ZrCoGa2 (space group I4mm) / r2SCAN / N_4d(EF) of Zr in states/(eV·Zr atom) 0.49 / N_3d(EF) of Co in states/(eV·Co atom) 0.87 / N_4s(EF) of Ga in states/(eV·Ga atom) 0.013 / N_4p(EF) of Ga in states/(eV·Ga atom) 0.21
MgCoRuGe (space group F-43m) / r2SCAN / minimum Co–Ge interatomic distance 2.57 Å / minimum Mg–Co interatomic distance 2.57 Å / minimum Mg–Ru interatomic distance 2.57 Å
LiAgBi2S4 (space group P2/m) / r2SCAN / electron DOS mass mde 0.37 mₑ / effective density of states in the conduction band at room temperature 5.7e+18 cm^-3 / energy difference between the first and second conduction bands 0.68 eV / effective mass (holes) 0.35 mₑ / hole DOS effective mass 0.53 mₑ / effective density of states for holes at room temperature 9.8e+18 cm^-3
Y4CuSn8 (space group Pmm2) / r2SCAN / volume-specific absorption cross-section σ_abs/V of a small sphere in H₂O (400–700 nm) 15 μm²/μm³ / volume-specific absorption cross-section σ_abs/V of a small sphere in H₂O (700–1350 nm) 5.2 μm²/μm³
MgNiRh4In2 (space group P4/mmm) / r2SCAN / width of the photon-energy range with hyperbolic dispersion 0.00 eV / mean imaginary part of the interband dielectric function from 800 to 2500 nm 37
Cu11Mg4O15 (space group Pm) / r2SCAN / b-axis electron effective mass 4.2 mₑ
Ni3TeO6 (space group P21/c) / r2SCAN+U / C44 91.8 GPa / C55 89.9 GPa / C66 84.2 GPa / C15 2.9 GPa / C25 9.2 GPa / C35 -1.2 GPa
SrNiZn11 (space group C2/m) / r2SCAN / volume 15.4 Å³/atom